Computed values

TiWGe4 (space group F222) | hybrid DFT (HSE06) | average DOS within approximately ±0.2 eV of the Fermi level 0.209 states/eV per atom
Al8Si (space group I4/mmm) | OFR2 | average DOS within approximately ±0.2 eV of the Fermi level 0.404 states/eV per atom
B19 MoRh (space group Pmma), applied [100]–[001] shear of +4.5% | DFT (PBEsol) | average DOS within approximately ±0.2 eV of the Fermi level 0.744 states/eV per atom | mean Fermi velocity ⟨v_F⟩ 5.006 10⁵ m/s | ΔE vs. the undeformed cell 12.03 meV/atom | τ_shear 5.995 GPa
Ba2MnO2Cl2 (space group I4/mmm), in the Sr2MnO2Cl2 lattice | r2SCAN+rVV10 | average DOS within approximately ±0.2 eV of the Fermi level 0.087 states/eV per atom | spin polarisation of the electronic states near the Fermi level -12.16 % | maximum site-projected spin moment 4.184 Bohr magnetons
LuCoC2 (space group Amm2), applied [001]–[010] shear of +0.75% | SCAN+rVV10 | average DOS within approximately ±0.2 eV of the Fermi level 0.348 states/eV per atom | ΔE vs. the undeformed cell 0.291 meV/atom | τ_shear 1.122 GPa
CoRh4Al5 (space group P4/m) | hybrid DFT (HSE06) | average DOS within approximately ±0.2 eV of the Fermi level 0.203 states/eV per atom
Ir2CuAl4 (space group R-3m), applied [1-100]–[11-20] shear of +1.5% | hybrid DFT (HSE06) | average DOS within approximately ±0.2 eV of the Fermi level 0.176 states/eV per atom | ΔE vs. the undeformed cell 0.946 meV/atom | τ_shear 1.354 GPa
ZrNbRe2 (space group P4/mmm), applied [100]–[001] shear of +3.38% | DFT (r2SCAN) | average DOS within approximately ±0.2 eV of the Fermi level 0.577 states/eV per atom | mean Fermi velocity ⟨v_F⟩ 5.443 10⁵ m/s | ΔE vs. the undeformed cell 5.800 meV/atom | τ_shear 3.303 GPa
Sr2Au3Ge (space group R-3m), under biaxial strain of -0.75% in the (0001) plane | DFT-LDA | average DOS within approximately ±0.2 eV of the Fermi level 0.420 states/eV per atom
MnO (space group P42/mmc) | OFR2 (remark: not the ground state) | average DOS within approximately ±0.2 eV of the Fermi level 0.450 states/eV per atom | mean Fermi velocity ⟨v_F⟩ 3.189 10⁵ m/s | spin polarisation of the electronic states near the Fermi level 25.73 % | maximum site-projected spin moment 3.277 Bohr magnetons [lab value: MnO (Fm-3m): ordered moment = 5 μB (for Mn, neutron diffraction)]
ZrMn2 (space group I4/mmm), in the VMn2 lattice | WC | average DOS within approximately ±0.2 eV of the Fermi level 1.119 states/eV per atom | mean Fermi velocity ⟨v_F⟩ 2.907 10⁵ m/s
Sc6Ga2O (space group Fm-3m), in the Sc6Al2O lattice | rev-vdW-DF2 | average DOS within approximately ±0.2 eV of the Fermi level 1.061 states/eV per atom
TaAgAl (space group Imma) | DFT-LDA | average DOS within approximately ±0.2 eV of the Fermi level 0.523 states/eV per atom
InScAu2Si2 (space group P-6m2) | SCAN | average DOS within approximately ±0.2 eV of the Fermi level 0.319 states/eV per atom
Pt3Hg2 (space group P-3m1) | HISS | average DOS within approximately ±0.2 eV of the Fermi level 0.427 states/eV per atom
Ag5Pt (space group Cmmm), in the Rh5Pt lattice | DFT (PBEsol) | average DOS within approximately ±0.2 eV of the Fermi level 0.241 states/eV per atom